Crystal, Theory, Shortest adatom–Cu bond length at the global-minimum site [angstrom], Elevation above the unadsorbed surface's outermost atom at the energetically lowest site [angstrom], Bader charge in the ground-state adsorption site [e], "Adatom local spin magnetic moment, magnitude, by Hirshfeld analysis at the energetically most favorable site [Bohr magnetons]"
a single Au adatom on Cu(100) under 1.5% of biaxial tension, r²SCAN+rVV10, 2.53, 1.75, -0.40, 0.00